N at the Σ9 (221)[1-10] symmetric tilt grain boundary in fcc Ir, interstitial, 2.25 solute atoms per nm²
functional: r2SCAN
nearest-neighbor N-Ir distance (shortest): 2.03 angstrom
Q_Bader of solute N: -0.90 e
increase in normal expansion over the pure, solute-free grain boundary: 0.08 angstrom